Simulation summary

HfO2 (Pca21), Ti on Hf's site next to a vacancy of O, charge -2, spin 1, on the O site with 4 Hf at a mean 2.18 Å, about C1 symmetry, nucleus: O with 3 Hf at 2.02 to 2.15 Å, 3.5 Å from the atom with the most spin by HSE (remark: the electron may be partly the host's own) → isotropic hyperfine parameter a for ¹⁷O -2.97 MHz, anisotropic ¹⁷O hyperfine coupling constant b (A∥ = a + 2b) -0.89 MHz, ¹⁷O nuclear quadrupole coupling e²Qq/h 1.67 MHz, EFG asymmetry parameter η 0.58, site spin magnetisation (Voronoi-cell integration) 0.019 electrons, atomic s spin population ρ$_{s}$ (PAW sphere) 0.001 electrons
monoclinic ZrO2 (P21/c), F on O's site next to Ti on Zr's site, charge 0, spin 1/2, on the O site with 3 Zr at a mean 2.09 Å, about C1 symmetry, nucleus: O with 1 Ti at 2.03 Å and 2 Zr at 2.05 to 2.11 Å, 2.03 Å from the atom with the most spin by HSE → isotropic hyperfine parameter a for ¹⁷O 3.93 MHz, anisotropic ¹⁷O hyperfine coupling constant b (A∥ = a + 2b) -2.11 MHz, ¹⁷O nuclear quadrupole coupling e²Qq/h -1.23 MHz, EFG asymmetry parameter η 0.46, site spin magnetisation (Voronoi-cell integration) 0.015 electrons, atomic s spin population ρ$_{s}$ (PAW sphere) -0.001 electrons
HfZrO4 (Pc), La on Hf's site next to a vacancy of O, polar orthorhombic phase, Hf and Zr in alternate (001) planes, charge -2, spin 1/2, on the O site with 2 Hf and 1 Zr at a mean 2.11 Å, about C1 symmetry, nucleus: O with 2 Hf at 2.12 to 2.23 Å and 2 Zr at 2.17 to 2.19 Å, 2.19 Å from the atom with the most spin by HSE → isotropic hyperfine parameter a for ¹⁷O -5.83 MHz, anisotropic ¹⁷O hyperfine coupling constant b (A∥ = a + 2b) -4.49 MHz, ¹⁷O nuclear quadrupole coupling e²Qq/h 1.02 MHz, EFG asymmetry parameter η 0.85, site spin magnetisation (Voronoi-cell integration) 0.058 electrons, atomic s spin population ρ$_{s}$ (PAW sphere) 0.001 electrons
α-quartz SiO2 (P3221), Cd on Si's site, charge -1, spin 1/2, about C1 symmetry, nucleus: O with 2 Si at 1.60 to 1.62 Å, 2.55 Å from the atom with the most spin by PBEsol on HSE06 geometries → isotropic hyperfine parameter a for ¹⁷O -0.98 MHz, anisotropic ¹⁷O hyperfine coupling constant b (A∥ = a + 2b) -10.7 MHz, ¹⁷O nuclear quadrupole coupling e²Qq/h -4.93 MHz, site spin magnetisation (Voronoi-cell integration) 0.062 electrons
α-aluminum(III) oxide, Al-site Ir, charge +3, spin 3/2, about C3 symmetry, nucleus: O with 4 Al at 1.78 to 1.99 Å, 3.79 Å from the atom with the most spin, mean of 3 alike by r²SCAN on HSE06 geometries (remark: in a test radical the isotropic part was over 25% off the all-electron value) → isotropic hyperfine parameter a for ¹⁷O -1.20 MHz, anisotropic ¹⁷O hyperfine coupling constant b (A∥ = a + 2b) -0.79 MHz
C-type yttrium sesquioxide, Y-site Ca complexed with O-site N, charge -1, spin 1/2, on the Y site with 6 O at a mean 2.28 Å, about C1 symmetry, nucleus: O with 4 Y at 2.26 to 2.31 Å, 3.0 Å from the atom with the most spin by PBEsol on HSE06 geometries → isotropic hyperfine parameter a for ¹⁷O -9.67 MHz, anisotropic ¹⁷O hyperfine coupling constant b (A∥ = a + 2b) -6.95 MHz, site spin magnetisation (Voronoi-cell integration) 0.044 electrons
β-gallium sesquioxide, Ga-site Zr complexed with the O self-interstitial, charge 0, spin 1/2, on the Ga site with 6 O at a mean 2.00 Å, about C1 symmetry, nucleus: O with 3 Ga at 1.84 to 1.94 Å, 2.19 Å from the atom with the most spin by HSE (remark: this charge is never the stable one) → isotropic hyperfine parameter a for ¹⁷O -45.5 MHz, anisotropic ¹⁷O hyperfine coupling constant b (A∥ = a + 2b) -22.7 MHz, ¹⁷O nuclear quadrupole coupling e²Qq/h 4.62 MHz, EFG asymmetry parameter η 0.41, site spin magnetisation (Voronoi-cell integration) 0.125 electrons, atomic s spin population ρ$_{s}$ (PAW sphere) 0.006 electrons